Simulation summary

## Ag1 Al3 Ni1 Rh1 (Amm2, orthorhombic)
BEEF-vdW results
D(E) averaged from about 0.2 eV below to about 0.2 eV above E_F: 0.372 states/eV per atom

## Fe6 Sn1 Tl1 (P4/mmm, tetragonal), spins antiparallel between neighbouring (100) planes
BEEF-vdW results
D(E) averaged from about 0.2 eV below to about 0.2 eV above E_F: 1.218 states/eV per atom
spin polarization P close to the Fermi level: 0.00 %
largest atomic spin magnetic moment: 2.591 Bohr magnetons